Computed values

CaIr4Ga6 [I-42m] was studied in r2SCAN meta-GGA, where its volume per atom equals 18.0 Å3/atom.